First-principles data

Q: What does RPBE on r2SCAN geometries give for Mn migration by the interstitial mechanism in Ta2AlC (P63/mmc)?
A: The μ(Mn) at the transition state is 2.34 μ_B.

Q: What does r2SCAN give for an added Mn atom in TaB2 (P6/mmm) (having taken the site of one B, which it pushed off)?
A: The local magnetic moment on Mn is 0 μ_B, the V_rel is 18.7 Å3 and the closest Mn-B contact is 1.91 angstrom.

Task: estimate the r2SCAN result for the Mn_Ir + H_i defect complex in cubic Ir (Fm-3m, #225) (108-site supercell, pair separation 3.28 Å, 3 common host neighbors, H coordinated by 6 Ir).
Answer: local magnetic moment on Mn 3.57 μ_B and local magnetic moment on H 0.00 μ_B

Task: estimate the RPBE on r2SCAN geometries result for Mn migration by the interstitial mechanism in Mo2C (Pbcn) (axes a < c < b).
Answer: μ(Mn) in the lowest-energy state 1.05 μ_B

Q: What does PBEsol on r2SCAN geometries give for Mn diffusion by exchange with a vacancy in cubic CNb (Fm-3m, #225) (Nb-site substitutional–vacancy pair, vacancy also on the Nb site)?
A: The μ(Mn) in the lowest-energy state is 2.27 μ_B.

Q: What does optB86b-vdW on r2SCAN geometries give for Mn diffusion by exchange with a vacancy in tetragonal Al3Ti (I4/mmm, #139) (from substitutional Mn on the Al sublattice plus an Al vacancy, the most stable pair having Mn on an Ti site)?
A: The μ(Mn) in the lowest-energy state is 2.36 μ_B.

Task: estimate the PBEsol on r2SCAN geometries result for Mn diffusion by exchange with a vacancy in hexagonal AlCV2 (P63/mmc, #194) (Al-site substitutional–vacancy pair, vacancy also on the Al site).
Answer: μ(Mn) in the lowest-energy state 2.82 μ_B